Computed values

DFT (PBE) run on Si7Ge (space group P-43m), neutral Si monovacancy (V_Si) (next to 1 Ge and 3 Si), 32-atom cell finished: average outward displacement of the defect's nearest neighbors = -0.116 Å, maximum change in position of a host atom = 0.293 Å